DFT results

Task: estimate the HSE result for a N monovacancy in beta-trisilicon tetranitride (charge -2, spin 1/2, on the N site with 3 Si at a mean 1.74 Å, about Cs symmetry, nucleus: Si with 3 N at 1.79 to 1.82 Å and 1 Si at 2.47 Å, 2.47 Å from the atom with the most spin, mean of 2 alike) (remark: the isotropic part lacks core polarization).
Answer: weakest principal silicon-29 hyperfine coupling -63.4 MHz, ²⁹Si hyperfine parameter A2 (principal values ordered by magnitude) -69.7 MHz and ²⁹Si HF tensor principal value Aii (largest in magnitude) -114 MHz

Q: What does HSE give for C on Si's site next to a vacancy of Si in diamond cubic Si (space group Fd-3m) (charge -1, spin 1/2, about Cs symmetry, nucleus: Si with 4 Si at 2.34 to 2.38 Å, 5.91 Å from the atom with the most spin, mean of 2 alike) (remark: the isotropic part lacks core polarization)?
A: The weakest principal silicon-29 hyperfine coupling is -14.3 MHz, the ²⁹Si hyperfine parameter A2 (principal values ordered by magnitude) is -14.5 MHz and the ²⁹Si HF tensor principal value Aii (largest in magnitude) is -24.6 MHz.

Q: What does HSE give for a C self-interstitial in 4H-carborundum (space group No. 186) (4H polytype, charge -1, spin 1/2, about Cs symmetry, nucleus: Si with 4 C at 1.78 to 1.90 Å, 1.78 Å from the atom with the most spin, the lower in isotropic coupling's size of 2 such) (remark: the isotropic part lacks core polarization)?
A: The weakest principal silicon-29 hyperfine coupling is 30.7 MHz, the ²⁹Si hyperfine parameter A2 (principal values ordered by magnitude) is 30.8 MHz and the ²⁹Si HF tensor principal value Aii (largest in magnitude) is 32.2 MHz.

Q: What does HSE give for B on Si's site next to Sn on Si's site in alpha-quartz SiO2 (space group P3221) (charge 0, spin 1/2, about C1 symmetry, nucleus: Si with 4 O at 1.60 to 1.62 Å, 3.44 Å from the atom with the most spin) (remark: the isotropic part lacks core polarization)?
A: The weakest principal silicon-29 hyperfine coupling is 0.46 MHz, the ²⁹Si hyperfine parameter A2 (principal values ordered by magnitude) is 1.28 MHz and the ²⁹Si HF tensor principal value Aii (largest in magnitude) is 1.40 MHz.